Simulation summary

According to PBEsol with the coupling to phonons, SrPd$_{2}$Ge [R$\bar{3}$m] has a Sommerfeld coefficient γ of 7.06 mJ/(mol K²). According to r²SCAN+DMFT at 600 K, paramagnetic, with an assumed rate for phonons, NiCoO$_{2}$ [P2$_{1}$/m] (double counting: following, bands: r2scan, kelvin: 600) (remark: with mostly assumed scattering) has a resistivity at 600 K by DMFT of 162 μΩ cm. At the r²SCAN level, Fe$_{3}$Sn (111) [Pm$\bar{3}$m] shows a surface energy of 1.33 J/m2. According to r²SCAN+rVV10, body-centered tetragonal niobium(IV) oxide (110) [I4$_{1}$/a] has a surface energy of 1.48 J/m2. At the r²SCAN level, Sn$_{3}$TaO$_{8}$ [Immm] shows a density of 7.57 g/cm³, an energy above competing phases of 98 meV/atom, a cohesive energy of 5.47 eV/atom and a states at Fermi level of 0.16 per eV per atom. According to r²SCAN+rVV10, SiAs$_{5}$ [P2/m] has a volume of 24.5 Å³/atom. At the r²SCAN+rVV10 level, the (210) face of PdO$_{2}$ (palladium(IV) oxide) [Pa$\bar{3}$] shows a surface energy of 1.85 J/m2. According to r²SCAN, Cs$_{6}$TlGaSb$_{4}$ [P$\bar{1}$] has a shear modulus of 4 GPa and a Young's modulus of 11 GPa. According to GGA-PBEsol, Fe$_{5}$OsBe$_{4}$Si$_{6}$ (101) [P4/mmm] (spin-unpolarized) has a surface energy of 2.45 J/m2. According to r²SCAN, Cu$_{24}$MgAl$_{7}$S$_{32}$ [Cm] has a least plasma energy over polarisations of 2.01 eV, a ratio of the second-greatest to the greatest of the three principal plasma energies of 0.99, a share of sunlight that a flat surface absorbs of 50 %, a transmittance of daylight through a film 200 nm thick of 14 %, a plasmonic quality −ε1/ε2 at 555 nm of 0.00 and a reflectance at 555 nm of 4 %. At the anisotropic Eliashberg theory in r²SCAN level, BaGe2 [P-3m1] (spin-orbit: if heavy) shows a superconducting temperature by anisotropic Eliashberg theory in r2SCAN, with any correction for spin-orbit coupling of 0.0 K. According to r²SCAN+rVV10, Sc25Pt4Au21Sn21Sb4 [R3m] has a formation energy of -0.92 eV/atom.